We ran r²SCAN on YBaSi4N7 (P63mc) and found that its max. polar LO freq. is 1055 cm⁻¹.
When LiC3O3N3H3Cl (R3m) is calculated with r²SCAN and r²SCAN+rVV10, the max. polar LO freq. is 3200 cm⁻¹.
When johachidolite (AlCaB3O7) is calculated with r²SCAN, the max. polar LO freq. is 1400 cm⁻¹.
We ran r²SCAN on NbO2 (P21/c) and found that its max. polar LO freq. is 743 cm⁻¹.
When SnO2 (Pbcn) is calculated with r²SCAN, the max. polar LO freq. is 745 cm⁻¹.
When Ba3LuRu2O9 (P63/mmc) is calculated with r²SCAN and HSE06, the max. polar LO freq. is 726 cm⁻¹.
When CaZnSi3O8 (P-1) is calculated with r²SCAN, the max. polar LO freq. is 1216 cm⁻¹.
When Bi2PdCs2 (Cmcm) is calculated with r²SCAN and r²SCAN+rVV10, the max. polar LO freq. is 194 cm⁻¹.
We ran r²SCAN+U and HSE06 on MgFe3Cr8O16 (P-4m2) and found that its max. polar LO freq. is 718 cm⁻¹.
We ran r²SCAN and HSE06 on VCu3O6 (Cmc21) and found that its max. polar LO freq. is 985 cm⁻¹.
When Fe2Cu2Sr3O5S2 (I4/mmm) is calculated with r²SCAN and PBEsol+U, the max. polar LO freq. is 750 cm⁻¹.
We ran r²SCAN and r²SCAN+rVV10 on HSO3F (P212121) and found that its max. polar LO freq. is 3104 cm⁻¹.
When ZnMg2TeO6 (R3) is calculated with r²SCAN, the max. polar LO freq. is 749 cm⁻¹.
We ran r²SCAN on Rh2S3 (R-3c) and found that its max. polar LO freq. is 393 cm⁻¹.
We ran r²SCAN and r²SCAN+rVV10 on BiBa4AsO (I4mm) and found that its max. polar LO freq. is 297 cm⁻¹.
When Ca4P2O (I4/mmm) is calculated with r²SCAN, the max. polar LO freq. is 504 cm⁻¹.